Within HSE06, TiMn2O5 [#63] is found to have a maximum local magnetic moment of 3.26 μB, a magnetization of 0.00 T and a ferromagnetic stabilization energy relative to the lowest competing magnetic order of -42 meV per magnetic atom. Within PBEsol, Ti9Nb3Sn3C8As3 [Pm] is found to have a G-modulus of 50 GPa and a modulus of elasticity of 134 GPa.